Calculated properties

Formula  Space group  Case  Theory  Remark  Result
beta1-trinickel silicide  -  -  DFT-r2SCAN  -  elastic constant C44 150.1 GPa; Poisson's ratio (Hill average) 0.287; longitudinal speed of sound in a polycrystal 7.009 km/s; transverse speed of sound in a polycrystal 3.833 km/s; elastic Debye temperature 583.0 K
Co8Nb  I4/mmm  -  SevenNet-0 (machine-learned potential)  -  elastic constant C44 92.40 GPa; Poisson's ratio (Hill average) 0.342; longitudinal speed of sound in a polycrystal 5.301 km/s; transverse speed of sound in a polycrystal 2.599 km/s; elastic Debye temperature 385.8 K
Na2Ag2GeSn  P-6m2  -  SevenNet-l3i5 (machine-learned potential)  -  elastic constant C44 10.62 GPa; Poisson's ratio (Hill average) 0.351; longitudinal speed of sound in a polycrystal 3.284 km/s; transverse speed of sound in a polycrystal 1.572 km/s; elastic Debye temperature 188.7 K
GeSc2Se4  Fd-3m  -  DFT-r2SCAN  -  elastic constant C44 8.48 GPa; Poisson's ratio (Hill average) 0.421; longitudinal speed of sound in a polycrystal 3.931 km/s; transverse speed of sound in a polycrystal 1.451 km/s; elastic Debye temperature 165.8 K
Fe2AuPdNi4  P4/mmm  -  EAM (force field)  -  elastic constant C44 76.50 GPa; Poisson's ratio (Hill average) 0.347; longitudinal speed of sound in a polycrystal 4.311 km/s; transverse speed of sound in a polycrystal 2.085 km/s; elastic Debye temperature 301.4 K
GdPdSn  P-62m  on the lattice of GdPdAl  MACE-MPA-0 (machine-learned potential)  -  elastic constant C44 59.95 GPa; Poisson's ratio (Hill average) 0.348; longitudinal speed of sound in a polycrystal 4.329 km/s; transverse speed of sound in a polycrystal 2.089 km/s; elastic Debye temperature 254.5 K
NbIr3  Pm-3m  -  DFT-PBEsol  -  elastic constant C44 270.1 GPa; Poisson's ratio (Hill average) 0.238; longitudinal speed of sound in a polycrystal 5.825 km/s; transverse speed of sound in a polycrystal 3.417 km/s; elastic Debye temperature 461.1 K
V3Al  P4/mmm  -  MACE-MPA-0 (machine-learned potential)  -  elastic constant C44 65.48 GPa; Poisson's ratio (Hill average) 0.338; longitudinal speed of sound in a polycrystal 6.419 km/s; transverse speed of sound in a polycrystal 3.172 km/s; elastic Debye temperature 442.3 K
AlCo4InTi2  P4/mmm  -  MACE-MPA-0 (machine-learned potential)  -  elastic constant C44 86.21 GPa; Poisson's ratio (Hill average) 0.302; longitudinal speed of sound in a polycrystal 5.843 km/s; transverse speed of sound in a polycrystal 3.112 km/s; elastic Debye temperature 438.4 K
Pd4Sb4Zr3  I-42m  -  PET-MAD-S 1.6 (machine-learned potential)  -  elastic constant C44 44.38 GPa; Poisson's ratio (Hill average) 0.333; longitudinal speed of sound in a polycrystal 4.423 km/s; transverse speed of sound in a polycrystal 2.214 km/s; elastic Debye temperature 259.9 K
MnFe3In4  P4/mmm  -  MACE-MPA-0 (machine-learned potential)  -  elastic constant C44 62.08 GPa; Poisson's ratio (Hill average) 0.344; longitudinal speed of sound in a polycrystal 3.966 km/s; transverse speed of sound in a polycrystal 1.934 km/s; elastic Debye temperature 252.5 K
B3Ir2  P6_3/mmc  cell parameters taken from Co2B3  MACE-MPA-0 (machine-learned potential)  doubtful: it relaxed to a cell whose proportions differ from the given one's by over 8%  elastic constant C44 333.7 GPa; Poisson's ratio (Hill average) 0.326; longitudinal speed of sound in a polycrystal 8.231 km/s; transverse speed of sound in a polycrystal 4.186 km/s; elastic Debye temperature 701.0 K
LaCdPS  R-3m  -  SevenNet-0 (machine-learned potential)  -  elastic constant C44 26.63 GPa; Poisson's ratio (Hill average) 0.355; longitudinal speed of sound in a polycrystal 4.281 km/s; transverse speed of sound in a polycrystal 2.029 km/s; elastic Debye temperature 232.6 K
AgMg5  I4/mcm  -  PET-MAD-S 1.6 (machine-learned potential)  -  elastic constant C44 18.56 GPa; Poisson's ratio (Hill average) 0.398
Hf3Fe  Pm-3n  -  DFT-r2SCAN  not the ground state  elastic constant C44 34.46 GPa; largest spin moment on one atom 2.761 μB; Poisson's ratio (Hill average) 0.382; longitudinal speed of sound in a polycrystal 3.454 km/s; transverse speed of sound in a polycrystal 1.512 km/s; elastic Debye temperature 188.7 K
BiFeIn2O6  R3  -  MACE-MPA-0 (machine-learned potential)  not the ground state  elastic constant C44 48.64 GPa; Poisson's ratio (Hill average) 0.344; longitudinal speed of sound in a polycrystal 5.379 km/s; transverse speed of sound in a polycrystal 2.625 km/s; elastic Debye temperature 369.2 K
CsMo2O8Sc  P-3m1  -  MACE-MPA-0 (machine-learned potential)  -  elastic constant C44 13.63 GPa; Poisson's ratio (Hill average) 0.215; longitudinal speed of sound in a polycrystal 3.718 km/s; transverse speed of sound in a polycrystal 2.241 km/s; elastic Debye temperature 265.4 K
AsIrO6Rb  P312  -  MACE-MPA-0 (machine-learned potential)  -  elastic constant C44 8.93 GPa; Poisson's ratio (Hill average) 0.348; longitudinal speed of sound in a polycrystal 3.525 km/s; transverse speed of sound in a polycrystal 1.700 km/s; elastic Debye temperature 224.9 K
In5Ga2PSb6  R3m  -  PET-OMat-S (machine-learned potential)  -  elastic constant C44 17.58 GPa; Poisson's ratio (Hill average) 0.284; Vickers hardness (empirical estimate) 3.025 GPa; longitudinal speed of sound in a polycrystal 3.550 km/s; transverse speed of sound in a polycrystal 1.949 km/s; elastic Debye temperature 201.3 K
CuGe2InO6  R3  -  MACE-MPA-0 (machine-learned potential)  -  elastic constant C44 36.96 GPa; Poisson's ratio (Hill average) 0.315; longitudinal speed of sound in a polycrystal 5.811 km/s; transverse speed of sound in a polycrystal 3.020 km/s; elastic Debye temperature 449.5 K
Be3HgS4  P-43m  -  DFT-HSE06  -  elastic constant C44 51.28 GPa; Poisson's ratio (Hill average) 0.287; longitudinal speed of sound in a polycrystal 5.741 km/s; transverse speed of sound in a polycrystal 3.137 km/s; elastic Debye temperature 405.9 K
AlInNa2Se4  I-4  -  PET-OMat-S (machine-learned potential)  -  elastic constant C44 15.44 GPa; Poisson's ratio (Hill average) 0.343; longitudinal speed of sound in a polycrystal 3.359 km/s; transverse speed of sound in a polycrystal 1.643 km/s; elastic Debye temperature 178.1 K
HfTa2SiC4  P3m1  -  PET-MAD-S 1.6 (machine-learned potential)  -  elastic constant C44 87.14 GPa; Poisson's ratio (Hill average) 0.305; longitudinal speed of sound in a polycrystal 5.730 km/s; transverse speed of sound in a polycrystal 3.034 km/s; elastic Debye temperature 423.2 K
N6SiW5  P3m1  -  MACE-MPA-0 (machine-learned potential)  -  elastic constant C44 74.20 GPa; Poisson's ratio (Hill average) 0.329; longitudinal speed of sound in a polycrystal 5.405 km/s; transverse speed of sound in a polycrystal 2.731 km/s; elastic Debye temperature 403.9 K